## SrBi2ZrO6 (No. 146)
r²SCAN+D3(BJ)-ATM results
lowest optical phonon at the zone centre (negative if imaginary): 75.74 cm⁻¹
mean electronic relative permittivity: 5.144
long-wavelength refractive index (mean over directions): 2.268
birefringence (extraordinary less ordinary index): -0.081

## BaIn4Bi2 (C2/m)
DFT (PBEsol) results
bulk modulus: 29 GPa

## TiFeO3 (No. 38)
HSEsol results
largest spin moment on one atom: 3.494 μB
experimental value: TiFeO3 (ilmenite, R-3): ordered moment 4 μB (for Fe)

## CdNSe3 (No. 148)
rVV10 results
density of states within about 0.4 eV of the Fermi level: 0.227 states/eV per atom

## Bi2OSe2 (Cmc21)
DFT (PBEsol) results
lowest optical phonon at the zone centre (negative if imaginary): 37.25 cm⁻¹

## BeZnPbSiAs4 (No. 82)
DFT (PBEsol) results
lowest optical phonon at the zone centre (negative if imaginary): 68.43 cm⁻¹

## TaRu5 (No. 123), on the lattice of TaCu5
DFT (r2SCAN) results
density of states within about 0.2 eV of the Fermi level: 1.010 states/eV per atom
Drude plasma energy (mean over directions): 7.496 eV
Drude plasma energy (in the basal plane): 8.264 eV
Drude plasma energy (along c): 5.655 eV
resistivity times mean free path, ρλ (mean over directions): 5.123 10⁻¹⁶ Ω m²
resistivity times mean free path, ρλ (in the basal plane): 4.142 10⁻¹⁶ Ω m²

## Cu3Au-type Pt3Sn
rMS-RPBEl results
calculated band gap: 0.0 eV

## TaCr2Mn (No. 216), +2.4% biaxial strain in the (111) plane
N12 results
density of states within about 0.2 eV of the Fermi level: 0.712 states/eV per atom
mean Fermi velocity: 2.198 10⁵ m/s
energy relative to the unstrained cell: 12.33 meV/atom
mean in-plane stress, positive in tension: 6.624 GPa

## ordered In0.5Ga0.5SbO4 (No. 2)
DFT (PBEsol) results
remark: without LO-TO splitting
highest zone-center phonon: 753 cm⁻¹

## SrLaZn3In (P3m1)
WC results
density of states within about 0.2 eV of the Fermi level: 0.743 states/eV per atom

## KIrSe2 (No. 166)
DFT (PBEsol) results
remark: without LO-TO splitting
highest zone-center phonon: 220 cm⁻¹

## GeH2 (No. 96)
rVV10 results
density: 3.147 g/cm³
mean distance to the nearest neighbour: 1.676 Å
lattice constant a: 4.552 Å
lattice constant c: 7.605 Å
mean distance from the H site to its first shell of neighbours: 1.676 Å

## ScIrGa (No. 187)
DFT (PBEsol) results
resistivity times mean free path, ρλ (mean over directions): 11.68 10⁻¹⁶ Ω m²
resistivity times mean free path, ρλ (in the basal plane): 9.171 10⁻¹⁶ Ω m²
resistivity times mean free path, ρλ (along c): 25.77 10⁻¹⁶ Ω m²
Poisson's ratio (Hill average): 0.365
longitudinal speed of sound in a polycrystal: 4.548 km/s
transverse speed of sound in a polycrystal: 2.099 km/s

## MgSn2WO6 (No. 146)
DFT (PBEsol) results
remark: without LO-TO splitting
highest zone-center phonon: 801 cm⁻¹

## CuAsTe (No. 164)
DFT (LDA) results
formation energy: 0.1 eV per atom